We ran DFT-r2SCAN on an O atom (bonded to 1 In, 2 Ga and 1 Zn; 2.69 Å from the defect) at interstitial H (charge -1; as a hydroxyl; nearest metals Ga at 2.3 Å, Ga at 2.4 Å, In at 2.5 Å, Ga at 2.6 Å and In at 2.9 Å) in amorphous In-Ga-Zn-O (In:Ga:Zn = 1:2:1) (remark: such values missed their lab check; a learned potential made the glass; metals trap two of the electrons, and in HSE06 such forms are almost never as stable as charge +1; includes a lasting rearrangement of the glass) and found that its oxygen-17 quadrupolar coupling C_Q is 3.25 MHz and its quadrupolar asymmetry parameter η_Q is 0.55. When an O atom (bonded to 4 Zn; 3.94 Å from the defect) at an O vacancy holding two H (charge 0; as two H on metals; the missing O was bonded to 2 Ga and 1 Zn; nearest metals Ga at 1.8 Å, Ga at 2.1 Å, Zn at 2.1 Å, Ga at 3.5 Å and Zn at 3.7 Å) in a-Ga-Zn-O (cation ratio Ga:Zn = 1:1) is calculated with HSE06 on r2SCAN geometries (remark: such values missed their lab check; a learned potential made the glass), the oxygen-17 quadrupolar coupling C_Q is 2.02 MHz. When an O atom (bonded to 4 Zn at 1.89 to 2.04 Å) in a-In-Zn-O (cation ratio In:Zn = 1:3) (quenched structure 7, no defects) is calculated with HSE06 on r2SCAN geometries (remark: such values missed their lab check; a learned potential made the glass), the oxygen-17 quadrupolar coupling C_Q is 3.88 MHz. When an O atom (bonded to 1 In and 2 Ga at 1.84 to 2.11 Å) in amorphous In-Ga-Zn oxide (In:Ga:Zn = 1:3:6) (defect-free, quenched sample 8) is calculated with HSE06 on r2SCAN geometries (remark: such values missed their lab check; a learned potential made the glass), the oxygen-17 quadrupolar coupling C_Q is 4.99 MHz. We ran DFT-r2SCAN on an O atom (bonded to 3 In; 3.35 Å from the defect) at interstitial H (charge +1; as a hydroxyl; nearest metals In at 2.6 Å, In at 2.7 Å, In at 2.7 Å, Zn at 2.9 Å and Ga at 2.9 Å) in amorphous In-Ga-Zn-O (In:Ga:Zn = 5:1:6) (remark: such values missed their lab check; a learned potential made the glass; includes a lasting rearrangement of the glass) and found that its oxygen-17 quadrupolar coupling C_Q is 5.24 MHz and its quadrupolar asymmetry parameter η_Q is 0.48. We ran HSE06 on r2SCAN geometries on an O atom (bonded to 4 In; to 3 In without the defect; 3.08 Å from the defect) at an O vacancy holding two H (charge +2; as one H on metal and a hydroxyl; the missing O was bonded to 3 In and 1 Zn; nearest metals In at 2.1 Å, In at 2.1 Å, In at 2.6 Å, Zn at 2.9 Å and In at 3.2 Å) in a-In-Zn-O (cation ratio In:Zn = 2:1) (remark: such values missed their lab check; a learned potential made the glass) and found that its oxygen-17 quadrupolar coupling C_Q is 2.41 MHz. We ran HSE06 on r2SCAN geometries on an O atom (bonded to 2 In and 1 Ga; 3.05 Å from the defect) at an O vacancy holding two H (charge +2; as one H on metal and a hydroxyl; the missing O was bonded to 4 In; nearest metals In at 2.1 Å, In at 2.2 Å, In at 2.5 Å, In at 2.6 Å and Ga at 3.6 Å) in a-In-Ga-O (cation ratio In:Ga = 2:1) (remark: such values missed their lab check; a learned potential made the glass) and found that its oxygen-17 quadrupolar coupling C_Q is -4.43 MHz. When an O atom (bonded to 1 Ga and 2 Zn; to 1 Ga and 3 Zn without the defect; 3.02 Å from the defect) at an O vacancy holding one H (charge -1; as H on metal; the missing O was bonded to 1 Ga and 3 Zn; nearest metals Zn at 1.8 Å, Zn at 1.9 Å, Zn at 1.9 Å, Ga at 2.3 Å and Zn at 3.2 Å) in a-Ga-Zn-O (cation ratio Ga:Zn = 1:2) is calculated with DFT-r2SCAN (remark: such values missed their lab check; a learned potential made the glass; metals trap two of the electrons, and in HSE06 such forms are almost never as stable as charge +1), the oxygen-17 quadrupolar coupling C_Q is 4.38 MHz and the quadrupolar asymmetry parameter η_Q is 0.55.